Computed values

TiNiGe₂ in Pmn2₁, #31, -0.75% biaxial strain in the (001) plane / r²SCAN / longest distance from Ni to its first shell of neighbours 2.729 Å / strain normal to the (001) plane 0.454 %
ordered In₀.₅Ga₀.₅Se in R3m, #160 / HSE06@PBE / calculated smallest direct gap 0.947 eV